Simulation summary

BaPdZn2 intermetallic in R-3m was studied in HSE12s+SOC, where its C13 equals 20.96 GPa, its C33 equals 63.45 GPa, its C44 equals 8.36 GPa, its Voigt-Reuss-Hill Poisson ratio ν_VRH equals 0.360, its longitudinal wave velocity of the polycrystalline aggregate equals 3.225 km s⁻¹ and its polycrystalline transverse sound velocity equals 1.510 km s⁻¹.